Task: estimate the BEEF-vdW result for the (11-20) facet of ScPtNiGa in P-6m2 (film thickness 10.4 Å).
Answer: calculated band gap Eg 0.00 eV

Q: What does r2SCAN+SOC give for a neutral vacant Sb site (4-fold site) in CePdSb2 in P4/nmm (32-atom supercell, referenced to the pure elements) (remark: doubtful: it includes the strain energy of another functional's geometry)?
A: The formation energy E_f is 2.20 eV.

Task: estimate the r2SCAN meta-GGA result for TiTa2W4 in C2/m.
Answer: D(E) averaged from about 0.2 eV below to about 0.2 eV above EF 0.763 states/eV per atom

Q: What does r2SCAN meta-GGA give for a neutral Ag-on-Cu antisite (next to 6 Ag and 6 Cu) in Ag2Cu3 in P42/m (30-atom cell)?
A: The mean radial displacement of the defect's first coordination shell (positive outward) is 0.055 angstrom and the largest displacement of a host atom is 0.076 angstrom.